Computed values

formula & symmetry & case & method & remark & result & expt. \\
\hline
Hf2ZrNbO8 & Pmm2 & - & revPBE & doubtful & DOS near E_F (about ±0.4 eV) 0.258 states/eV per atom & - \\
Au3Cu5In8 & P-3m1 & - & PBEsol & - & DOS near E_F (about ±0.4 eV) 0.406 states/eV per atom & - \\
CSi₅ & No. 164 & - & PBE & - & DOS near E_F (about ±0.4 eV) 0.132 states/eV per atom & - \\
Pt₇NiGe₂Si₆ & No. 6 & +1.6% uniaxial strain along [100], other dimensions held & LDA & - & DOS near E_F (about ±0.4 eV) 0.270 states/eV per atom; tension-positive uniaxial stress 4.688 GPa & - \\
VRuNb₂O₈ & No. 71 & +1% biaxial strain in the (001) plane & PBEsol & doubtful & DOS near E_F (about ±0.4 eV) 0.520 states/eV per atom; spin polarization around the Fermi energy 59.11 %; maximum atom-resolved spin moment 1.165 μ_B; strain energy 3.627 meV per atom; mean in-plane normal stress in the tension-positive convention 5.681 GPa & - \\
In₄B₄As₃Bi₅ & No. 25 & on the lattice of In4B4As3Sb5 & PBE+D3 & - & DOS near E_F (about ±0.4 eV) 0.246 states/eV per atom & - \\
zeta phase FeZn₁₃ & - & - & PBEsol & - & DOS near E_F (about ±0.4 eV) 0.294 states/eV per atom & - \\
B2 MnAu & Pm-3m & - & PBEsol & - & DOS near E_F (about ±0.4 eV) 0.581 states/eV per atom; maximum atom-resolved spin moment 3.824 μ_B & MnAu (distorted CsCl type, P4/mmm): ordered moment = 3.5 μB (for Mn) \\
Co₂Ni₃Si₁₀ & No. 139 & at 6 GPa & BLYP & - & DOS near E_F (about ±0.4 eV) 0.209 states/eV per atom & - \\
Ti₂InCN₂ & No. 8 & +1% uniaxial strain along [100] & PBE & doubtful: the average over energy may be far from the value at the Fermi level itself, and can even change the other way & DOS near E_F (about ±0.4 eV) 0.293 states/eV per atom & - \\
MnFe₂PtNi₈ & No. 99 & - & LDA & - & DOS near E_F (about ±0.4 eV) 1.022 states/eV per atom; spin polarization around the Fermi energy -30.35 %; maximum atom-resolved spin moment 3.119 μ_B & - \\
gamma′-Fe₄N & - & spins ferromagnetic & PBE & - & DOS near E_F (about ±0.4 eV) 0.963 states/eV per atom; spin polarization around the Fermi energy -52.18 %; maximum atom-resolved spin moment 2.734 μ_B & Fe4N (γ' antiperovskite, Pm-3m): ordered moment = 2.98 μB (for Fe, corner site Fe I) \\